Calculated properties

With r2SCAN meta-GGA, we obtain for O3 S2 Sc4 Se1 in C2 an average volume per atom of 16.3 Å^3/atom. Calculations on beta-tin(IV) nitride in P63/m with DFT (PBEsol) yield an average volume per atom of 16.6 Å^3/atom.